Computed values

Formula  Case  Theory  Remark  Excess energy of C on a substitutional site over the most favorable C configuration there [eV]  E(C_i) − E(most stable C state there) [eV]
C transport along the Σ9 (221) symmetric [11̄0]-tilt grain boundary in face-centered cubic Ir  -  r2SCAN  this method missed its lab check  1.65  0.00
C diffusion along the coincidence interface of Rh(111) with N-terminated wurtzite AlN(000-1)  4:3 supercell match, relative rotation 30°, with the strain (-0.1% and -0.1%) applied to AlN  r2SCAN  this method missed its lab check; an idealized interface  0.56  0.00
C diffusion along the Σ5 (001) twist grain boundary in fcc Cu  -  PBEsol  the same calculation in r2SCAN missed its lab check  0.85  0.00
C diffusion along the Σ5 (210)[001] symmetric tilt grain boundary in fcc Au  -  PBEsol  the same calculation in r2SCAN missed its lab check  0.08  0.00